Q: What does PBEsol on r²SCAN+rVV10 geometries give for a free-standing (011) slab of polar orthorhombic (Pca21) ZrO₂ with 12 cation layers (polar axis c, with 3 H2O taken up on each face and 1 × (H⁺ taken off on the positive face and H⁺ added on the negative face) per 38 Å² cell) (remark: not checked against measurements)?
A: The specific surface energy (mean of both faces, relative to the crystal and free H2O at 0 K) is -0.19 J m⁻², the energy measured from the monoclinic (P21/c) bulk and a reservoir of free H₂O at 0 K is 15.3 meV per cation and the E_rel of the parent crystal (reference: bulk monoclinic P21/c) is 52.3 meV per cation.

Task: estimate the one-shot HSE06 on r²SCAN+rVV10 orbitals and geometries result for a free-standing (100) slab of polar orthorhombic (Pca21) HfO₂ with 12 cation layers (polar axis c, bare) (remark: not checked against measurements).
Answer: specific surface energy (mean of both faces) 1.54 J m⁻², relative energy ΔE referenced to monoclinic P21/c bulk 273.8 meV per cation and E_rel of the parent crystal (reference: bulk monoclinic P21/c) 71.9 meV per cation

Q: What does LDA on r²SCAN+rVV10 geometries give for a substrate-free Hf₀.₅Zr₀.₅O₂ film 5 cation layers thick, cut parallel to the (111) plane of the monoclinic P21/c crystal (Hf and Zr in alternate planes, with 1 × (3 O replaced by 2 N) on each face per 49 Å² cell) (remark: not checked against measurements)?
A: The specific surface energy (mean of both faces, relative to the crystal and free NH3 and H2O at 0 K) is 3.27 J m⁻², the E_form referenced to monoclinic P21/c bulk and free molecular NH₃ and H₂O at 0 K is 998.7 meV per cation, the substitution energy relative to the bare film per 3 O replaced with 2 N, with NH₃ as reactant and H₂O as product (negative if favourable) is 5.160 eV and the magnitude of the vacuum-level step across the film is 0.09 eV.